Computed values

Sr3Pd2Sn9 (Immm, no. 71)
functional: r2SCAN meta-GGA
closest Pd–Sn contact distance: 2.81 angstrom
shortest Sn–Sn distance: 3.02 angstrom
closest Sr–Sn contact distance: 3.41 angstrom

TlY3O6 (R-3)
functional: r2SCAN meta-GGA
closest Y–O contact distance: 2.22 angstrom
closest Tl–O contact distance: 2.25 angstrom

Rb2PbHg2Te4 (C2/m)
functional: r2SCAN+rVV10
closest Hg–Te contact distance: 2.76 angstrom
closest Pb–Te contact distance: 3.26 angstrom
closest Rb–Te contact distance: 3.73 angstrom

Pd4Pt2B (Fddd)
functional: r2SCAN meta-GGA
closest Pt–B contact distance: 2.04 angstrom
closest Pd–B contact distance: 2.08 angstrom

PdPt4Au (P4/mmm, no. 123)
functional: r2SCAN meta-GGA
closest Pd–Pt contact distance: 2.77 angstrom
shortest Pt–Pt distance: 2.78 angstrom
shortest Au–Au distance: 2.79 angstrom

VCr3Al (Cm, no. 8)
functional: r2SCAN meta-GGA
closest V–Cr contact distance: 2.53 angstrom
shortest Cr–Cr distance: 2.54 angstrom
closest Cr–Al contact distance: 2.64 angstrom

AlRhNpO6 (P4_2nm, no. 102)
functional: r2SCAN+U
closest Al–O contact distance: 1.89 angstrom
closest Rh–O contact distance: 2.02 angstrom
closest Np–O contact distance: 2.06 angstrom

NbNi2TeSe2 (P2_1/m, no. 11)
functional: r2SCAN+rVV10
closest Ni–Se contact distance: 2.34 angstrom
closest Nb–Se contact distance: 2.49 angstrom
closest Ni–Te contact distance: 2.54 angstrom

InZrTe2 (R3m, no. 160)
functional: r2SCAN+rVV10
closest Zr–Te contact distance: 2.91 angstrom
closest In–Te contact distance: 3.32 angstrom

TiCuGe (Pnma, no. 62)
functional: r2SCAN meta-GGA
closest Cu–Ge contact distance: 2.38 angstrom
closest Ti–Ge contact distance: 2.65 angstrom

Ti5MoMn6 (Immm)
functional: r2SCAN meta-GGA
closest Mo–Mn contact distance: 2.55 angstrom
closest Ti–Mn contact distance: 2.57 angstrom

Sc2Zr2Zn (I4/mmm, no. 139)
functional: r2SCAN meta-GGA
closest Sc–Zn contact distance: 2.91 angstrom
shortest Zr–Zr distance: 3.21 angstrom

MgCoGa4 (Pmma, no. 51)
functional: r2SCAN meta-GGA
closest Co–Ga contact distance: 2.31 angstrom
closest Mg–Co contact distance: 2.59 angstrom

Ti4C3Bi (R-3m, no. 166)
functional: r2SCAN meta-GGA
closest Ti–C contact distance: 2.07 angstrom
closest Ti–Bi contact distance: 3.11 angstrom

HfPdIn2 (P4/mmm, no. 123)
functional: r2SCAN meta-GGA
closest Pd–In contact distance: 2.82 angstrom
closest Hf–In contact distance: 3.09 angstrom

Am(BH4)2 (Fdd2, no. 43)
functional: r2SCAN meta-GGA
closest B–H contact distance: 1.22 angstrom
closest Am–H contact distance: 2.43 angstrom